Calculated properties

## (10-10)-oriented PtHfGe surface (space group P-62m), 17.4 Å thick layer
hybrid DFT (HSE06) results
remark: doubtful: it includes the strain energy of another functional's geometry
surface formation energy: 2.29 J/m^2

## HgZnSSe (space group Pm), neutral Se-on-S antisite (next to 1 Hg and 3 Zn), 32-atom cell
hybrid DFT (HSE06) results
mean outward displacement of first-shell atoms from the defect site: 0.086 angstrom
max. displacement of host atoms: 0.098 angstrom

## CrVO4-type PVO<sub>4</sub> (space group Cmcm), P<sub>V</sub><sup>0</sup> defect, 36 atoms per supercell
hybrid DFT (HSE06) results
remark: not the ground state
calculated largest gap near E<sub>F</sub>: 2.814 eV
calculated occupied-unoccupied gap: 2.814 eV
total spin moment per cell: 10 Bohr magnetons
maximum site-projected spin moment: 1.664 Bohr magnetons

## AlB<sub>3</sub>P<sub>2</sub>As<sub>2</sub> (space group P3m1)
DFT (r2SCAN) results
density of states N(E) averaged over approximately E<sub>F</sub> ± 0.4 eV: 0.119 states/eV per atom

## GaB2P3 (space group Imm2), (100) surface, 6.7 Å film
hybrid DFT (HSE06) results
calculated band gap: 1.29 eV

## (100)-oriented Nb<sub>2</sub>Se surface (space group C2/m), 20.8 Å thick layer
vdW-DF-cx results
density of states N(E) averaged over approximately E<sub>F</sub> ± 0.2 eV: 0.578 states/eV per atom

## Mo6PtNi (space group P4/mmm), V substituting for Mo (next to 8 Mo and 4 Ni), 1 in 24
HSE03 results
density of states N(E) averaged over approximately E<sub>F</sub> ± 0.4 eV: 0.767 states/eV per atom

## Nb<sub>5</sub>Te<sub>4</sub> (space group I4/m), Ge<sub>Nb</sub> defect (12-fold site), 1 out of 15
DFT (r2SCAN) results
remark: doubtful: the cells may differ in a second way, such as a distortion that only some of them made, so their differences needn't come from the stated change
lattice parameter a: 10.48 angstrom
c lattice constant: 3.925 angstrom
mean distance between the dopant and its 12 nearest neighbours: 2.869 angstrom
change in average atomic volume: 7.836 %

## (010)-oriented InTi<sub>5</sub> surface (space group Amm2), 8.8 Å thick layer
r2SCAN+D3(BJ) results
work function Φ: 3.33 eV

## In<sub>2</sub>AgNi<sub>2</sub>, (11-20)-oriented film, about 9 Å thick, with cobalt in place of the outermost silver
DFT (r2SCAN) results
calculated band gap: 0.00 eV

## wolframite NbInO<sub>4</sub>, Ir<sub>Nb</sub> defect, 1 out of 4
optB88-vdW results
calculated occupied-unoccupied gap: 0.000 eV

## CsCr5S8 (space group C2/m), neutral He interstitial, 28-atom cell
PBEsol+DMFT results
remark: not the ground state
largest long-lived d-shell local moment in the paramagnetic state: 3.084 Bohr magnetons
largest instantaneous d-electron local moment: 3.302 Bohr magnetons

## Y<sub>4</sub>La<sub>3</sub>CaC<sub>16</sub> (space group I4mm)
DFT (PBEsol) results
V/N: 14.8 Å³/atom

## GaCrAg<sub>2</sub>O<sub>4</sub> (space group C2/m), V<sub>O</sub><sup>0</sup> defect (next to 1 Ag and 3 Ga), 32-atom cell, μ<sub>i</sub> = μ<sub>i</sub>(pure element)
DFT (r2SCAN) results
formation energy E<sub>f</sub>: 4.26 eV

## X1-La<sub>2</sub>SiO<sub>5</sub>, Bi<sub>Si</sub> defect, 1 out of 4
AM05 results
remark: doubtful: it includes the strain energy of another functional's geometry
substitutional energy: 7.93 eV

## CePdAl3 (space group I4mm), (100) surface, 4.3 Å film
TM results
density of states N(E) averaged over approximately E<sub>F</sub> ± 0.2 eV: 1.864 states/eV per atom

## Al<sub>4</sub>CuRu<sub>3</sub> (space group P4/mmm)
PET-MAD-S 1.6 (machine-learned potential) results
Hill shear modulus: 113.7 GPa
VRH Young's modulus: 284.3 GPa
elastic stiffness coefficient c<sub>11</sub>: 352.5 GPa
elastic stiffness coefficient c<sub>12</sub>: 95.14 GPa
elastic stiffness coefficient c<sub>13</sub>: 124.6 GPa
elastic stiffness coefficient c<sub>33</sub>: 317.3 GPa

## SnRh<sub>6</sub>Mg<sub>5</sub> (space group Cmmm)
vdW-DF-cx results
density of states N(E) averaged over approximately E<sub>F</sub> ± 0.4 eV: 0.513 states/eV per atom

## In<sub>2</sub>AgNaTe<sub>4</sub> (space group I-42m), Ge<sub>In</sub> defect, 1 out of 8
DFT (PBEsol) results
substitutional energy: 1.09 eV

## CrMnO4 (space group Cmcm), In substituting for Cr, 1 in 6
r2SCAN+rVV10 results
remark: not the ground state
total spin moment per cell: 27 Bohr magnetons
maximum site-projected spin moment: 3.638 Bohr magnetons

## Ge5S2Se2Te (space group R3m), neutral Se-on-S antisite (site 1 of 2), 40-atom cell, from the pure elements
hybrid DFT (HSE06) results
formation energy E<sub>f</sub>: -0.09 eV

## Ga2Al3As3Sb2 (space group Imm2), (100) surface, 4.1 Å film
DFT (LDA) results
CBM depth below vacuum: 4.03 eV

## Pt7Ag6 (space group R-3m), (10-11) surface, 9.0 Å film
r2SCAN+SOC results
density of states N(E) averaged over approximately E<sub>F</sub> ± 0.2 eV: 0.555 states/eV per atom

## Sn<sub>2</sub>Zn<sub>2</sub>Ba<sub>3</sub> (space group C2/m), V<sub>Zn</sub><sup>0</sup> defect, 28 atoms per supercell
DFT (PBEsol) results
density of states N(E) averaged over approximately E<sub>F</sub> ± 0.4 eV: 0.677 states/eV per atom

## HfSc<sub>4</sub>N<sub>4</sub> (space group I4/m), Ta<sub>Hf</sub> defect, 1 out of 4
DFT (PBEsol) results
density of states N(E) averaged over approximately E<sub>F</sub> ± 0.4 eV: 0.342 states/eV per atom

## RuPuB<sub>4</sub> (space group Cmmm)
DFT (r2SCAN) results
remark: not the ground state
V/N: 10.3 Å³/atom

## GaAl2P3 (space group P3m1), B substituting for Ga (site 2 of 2), 1 in 8
DFT (r2SCAN) results
lattice parameter a: 3.833 angstrom
c lattice constant: 18.94 angstrom
mean distance between the dopant and its 4 nearest neighbours: 2.103 angstrom
change in average atomic volume: -1.936 %

## HfAuAg (space group P4/mmm), (110) surface, 7.5 Å film
vdW-DF results
remark: doubtful: it includes the strain energy of another functional's geometry
surface formation energy: 1.28 J/m^2

## LaGeI (space group P-3m1), Ge<sub>i</sub><sup>0</sup> defect, 24 atoms per supercell
DFT (LDA) results
density of states N(E) averaged over approximately E<sub>F</sub> ± 0.4 eV: 0.269 states/eV per atom

## Ti2TaSi5Ge (space group P1)
DFT (PBEsol) results
ΔH<sub>f</sub>: -0.61 eV per atom

## Ca2IrPd3Ga4 (space group C222), Cd substituting for Ga (site 1 of 3), 1 in 12
DFT (PBEsol) results
substitutional energy: 0.67 eV

## PdTl2F6 (space group Fm-3m), Ge substituting for Tl, 1 in 8
DFT (r2SCAN) results
total spin moment per cell: 1 Bohr magnetons
maximum site-projected spin moment: 0.628 Bohr magnetons